First-principles data

Within SCAN, a neutral Cu vacancy defect in theta-Al2Cu [I4/mcm, tetragonal] (24-atom cell) is found to have a density of states within about 0.4 eV of the Fermi level of 0.353 states/eV per atom. A neutral Nb vacancy defect in NbSiC2 [P63mc, hexagonal] (32-atom cell) was studied in DFT-PBE, where its density of states within about 0.4 eV of the Fermi level equals 0.280 states/eV per atom. Within DFT-PBE, a neutral Ti-on-Se antisite (site 7 of 7) in TiPt3SSe7 [Pm, monoclinic] (24-atom cell) is found to have a density of states within about 0.4 eV of the Fermi level of 0.293 states/eV per atom. H-phase Ti2CS was studied in r²SCAN+rVV10, where its density of states within about 0.4 eV of the Fermi level equals 0.305 states/eV per atom.